{"compound": "the transition state of the gas-phase ligand exchange Si(OCH3)4 + SiH3N(CH3)2 → Si(N(CH3)2)(OCH3)3 + SiH3OCH3", "system": "singlet path, step 1 of 2", "method": "ωB97X-D3(BJ)", "unsigned imaginary frequency νi [cm^-1]": 45, "total Hirshfeld charge of the reactant 1 fragment [e]": -0.08}
{"compound": "uncovered (110) face of molybdenum", "system": "band of the C-H stretch of CH bonded to two C and two Mo (4 modes per cell) at the reacting site before the step C5H5* → C5H4* + H* (earlier: Cp is adsorbed alone), in-plane cell area of 1.1 nm²", "method": "r²SCAN+rVV10", "remark": "not checked against measurements", "IR intensity per cell with the field normal to the surface [km/mol]": 1.0}
{"compound": "initially bare W(110), after adding 14.2 O per nm²", "system": "one impact of a neutral 25 eV Ar atom, incident along the normal, aimed at a point 0.1 Å from the highest W atom, on a line that passes 1.59 Å from O 1.2 Å above the top and 1.61 Å from O 1.2 Å above the top, slab at 0 K, at the moment of the greatest force on the projectile", "method": "DFT-r2SCAN", "remark": "not checked against measurements; one trajectory, not a mean", "potential energy U, with U = 0 for the slab at rest and the projectile infinitely far away [eV]": 19.07}
{"compound": "B on Ti's site in amorphous Ti38B25N37", "system": "mean over sites", "method": "PBEsol on r²SCAN geometries", "remark": "not checked against measurements; a learned potential made the glass; some hops don't start from their lowest state; sites were chosen for an easy hop of the host's atom", "migration energy for exchange with a neighbouring Ti vacancy [eV]": 0.79}